Crystal	Case	Method	Remark	E_t − E_v (+1/-1), a-InGaZnO4 [eV]	Separation between the amorphous InGaZnO4 conduction-band edge and the +1/-1 trap level, E_C − E_t [eV]	E_t − E_v (+1/-1), a-SiO2 [eV]	Separation between the amorphous SiO2 conduction-band edge and the +1/-1 trap level, E_C − E_t [eV]
H_i point defect near the interface of a-SiO2 on a-InGaZnO4	depth of 1.9 Å in amorphous InGaZnO4 from interface 2, 1 O neighbor(s) in charge state +1, 1 Zn neighbor(s) in charge state -1	HSE	one site in one model; one charge is only metastable; the glass itself may hold the carrier; this method missed its lab check	3.36	-0.74	4.53	2.95